Crystal, Space group, Case, Functional, Remark, Isotropic ⁵⁷Fe hyperfine coupling constant A_iso [MHz], Anisotropic ⁵⁷Fe hyperfine coupling constant b (A∥ = a + 2b) [MHz]
alpha-germanium, -, "substitutional Fe atom (FeGe), at the measured lattice, charge -2, spin 2, about D2d symmetry, nucleus: Fe with 4 Ge at 2.40 Å, part of the defect and with the most spin", r2SCAN on HSE06 geometries, "transition-metal guests' couplings missed their lab check; the orbital term is left out, and may be large", -1.48, -3.47
monoclinic gallium oxide, -, "Zn-Fe pair (ZnGa–FeGa), charge +2, spin 3, on the Ga site with 4 O at a mean 1.84 Å and the Ga site with 6 O at a mean 2.00 Å, about C1 symmetry, nucleus: Fe with 6 O at 1.78 to 2.16 Å, part of the defect and with the most spin", HSE06, "transition-metal guests' couplings missed their lab check; the ground state is unsure; the orbital term is left out, and may be large", -11.0, 2.35
wurtzite GaN, P63mc, "Ca on Ga's site next to Fe on Ga's site, charge +1, spin 5/2, about Cs symmetry, nucleus: Fe with 4 N at 1.83 to 1.94 Å, part of the defect and with the most spin", r2SCAN on HSE06 geometries, "transition-metal guests' couplings missed their lab check; the ground state is unsure; the orbital term is left out, and may be large", -7.89, -1.29